PET-OMAD-S (machine-learned potential) predicts that ordered PtTe0.75S0.25 (No. 121) has a formation energy of -0.15 eV/atom.
PET-OMAD-S (machine-learned potential) gives ordered Ge0.375Si0.625 (No. 115) a formation energy of 0.01 eV/atom.
DFT (PBE) predicts that Ag2CuSn (No. 119) has a formation energy of 0.06 eV/atom.
SCAN gives AsH6Li (No. 148) (remark: doubtful: it includes the strain energy of another functional's geometry) a formation energy of 0.25 eV/atom.
DFT (PBE) gives AgW3 (No. 221) a formation energy of 0.54 eV/atom.
DFT (LDA) predicts that GeO2Pt (No. 166) (remark: doubtful: it includes the strain energy of another functional's geometry) has a formation energy of -0.91 eV/atom.
DFT (r2SCAN) gives C2HfTa (No. 123) a formation energy of -0.96 eV/atom.
PBEsol+SOC predicts that TiNb (Pm-3m) has a formation energy of 0.07 eV/atom.
DFT (PBE) predicts that BeS2Zn (No. 115) has a formation energy of -0.91 eV/atom.
DFT (r2SCAN) predicts that TaMoN2 (P-6m2) has a formation energy of -0.82 eV/atom.
DFT (PBEsol) gives AsMgNi (No. 216) a formation energy of -0.43 eV/atom.
DFT (PBEsol) predicts that CHf2N2Zr (No. 156) has a formation energy of -1.62 eV/atom.
DFT (PBEsol) predicts that C2PtRb2 (No. 164) has a formation energy of -0.02 eV/atom.
DFT (r2SCAN) gives N2VW (No. 187) a formation energy of -0.83 eV/atom.
MACE-MPA-0 (machine-learned potential) predicts that Ag2Sn (No. 225) has a formation energy of 0.12 eV/atom.
DFT (LDA) gives C2SiW (No. 115) a formation energy of 0.31 eV/atom.
DFT (PBE) gives Mo2Ti (No. 139) a formation energy of -0.15 eV/atom.
DFT (PBEsol) predicts that InPS4 (I-4) has a formation energy of -0.39 eV/atom.
DFT (r2SCAN) predicts that AlBNNi (No. 129) has a formation energy of -0.38 eV/atom.
DFT (r2SCAN) predicts that CNNbTi (No. 156) has a formation energy of -0.88 eV/atom.
DFT (PBEsol) predicts that AlPtTi2 (No. 156) has a formation energy of -0.45 eV/atom.
rev-vdW-DF2 gives B2 InRh a formation energy of -0.38 eV/atom.
DFT (PBEsol) gives Ti2CN (R3m) a formation energy of -0.90 eV/atom.
DFT (r2SCAN) gives CuLuS2 (No. 156) a formation energy of -1.58 eV/atom.
DFT (PBE) gives AlIrNiTi (No. 99) a formation energy of -0.72 eV/atom.
DFT (PBE) gives 3C-CSi (No. 216) a formation energy of -0.27 eV/atom. Experimentally, CSi (F-43m) has a formation enthalpy of -65.3 kJ/mol (β, cubic, 298 K).
DFT (r2SCAN) gives AlN2W (No. 156) a formation energy of -0.73 eV/atom.
DFT (PBEsol) gives NbRh (No. 194) a formation energy of -0.03 eV/atom.
DFT (PBEsol) gives Ti2InN (P63/mmc) a formation energy of -1.22 eV/atom.
DFT (PBEsol) predicts that CuAl2-type NiTa2 has a formation energy of -0.25 eV/atom.
DFT (LDA) predicts that N3TiW2 (No. 187) has a formation energy of -1.13 eV/atom.
RPBE gives C3Ta2Ti (No. 139) a formation energy of -0.77 eV/atom.